Calculated properties

According to DFT (r2SCAN), the (010) surface plane of orthorhombic Sc4ZrN5 [Immm] (8.9 Å thick film) has an electronic density of states near the Fermi level (within about 0.2 eV) of 0.149 states/eV per atom. According to TM, tetragonal Cs4PtO4 [I4/m] has an electronic density of states near the Fermi level (within about 0.2 eV) of 1.113 states/eV per atom. At the DFT (PBEsol) level, Zr2Zn3 [Fdd2] shows an electronic density of states near the Fermi level (within about 0.2 eV) of 0.956 states/eV per atom. According to r2SCAN-L, cubic ordered Si0.5Sn0.5 [I213] has an electronic density of states near the Fermi level (within about 0.2 eV) of 0.381 states/eV per atom. According to hybrid DFT (HSE06), the (11-20) surface of RhCo2Ni [P3m1] (3.8 Å film) has an electronic density of states near the Fermi level (within about 0.2 eV) of 0.271 states/eV per atom, a spin polarization near EF of -28.56 % and a maximum local spin moment of 2.241 μB. According to DFT (r2SCAN), a (010) surface slab of Rh3CuZn2 (slab thickness ca. 13 Å, Miller indices {110} in the underlying cubic lattice, Au substitution at the outermost Cu positions) has an electronic density of states near the Fermi level (within about 0.2 eV) of 1.095 states/eV per atom. According to hybrid DFT (HSE06), the (100) surface plane of tetragonal Ta2RuPt [I4/mmm] (8.1 Å thick film) has an electronic density of states near the Fermi level (within about 0.2 eV) of 0.726 states/eV per atom. At the HISS level, SrCuGe [P63/mmc] shows an electronic density of states near the Fermi level (within about 0.2 eV) of 0.399 states/eV per atom. According to DFT (r2SCAN), the (110) surface plane of tetragonal MoPtPdNi [P4mm] (5.7 Å thick film) has an electronic density of states near the Fermi level (within about 0.2 eV) of 0.913 states/eV per atom. According to DFT (PBEsol), the (001) surface plane of monoclinic Zr2IrP [P21/m] (21.2 Å thick film) has an electronic density of states near the Fermi level (within about 0.2 eV) of 0.737 states/eV per atom. At the DFT (r2SCAN) level, tetragonal NbRh8 [I4/mmm] shows an electronic density of states near the Fermi level (within about 0.2 eV) of 1.049 states/eV per atom. According to r2SCAN+SOC, MgScRhPt [F-43m] has an electronic density of states near the Fermi level (within about 0.2 eV) of 0.347 states/eV per atom and a ⟨vF⟩ of 3.636 10⁵ m/s.